First-principles data

Within RPBE ΔSCF on r2SCAN+rVV10 geometries, a Cl atom (bonded to Ta; Cl-Ta 2.34 Å) of intact adsorbed TaCl5 on Ir(111)-(2×2) with 0.25 ML of O in fcc sites (surface concentration Γ = 0.98 nm⁻²) (remark: not checked against measurements; at best metastable, as a reacted form is lower; a bond of the surface opens) is found to have a ΔEB(Cl 2p3/2) + Φ(adsorbate-free surface), relative to the average over 5 Cl bonded to Ta in gaseous TaCl5 of -2.79 eV.